At the r²SCAN+rVV10 level, ZnInSiAs3 in Cm shows a volume of 23.4 Å3/atom.
According to DFT-r2SCAN, Hf2VAl3 in R-3m has a volume of 17.3 Å3/atom.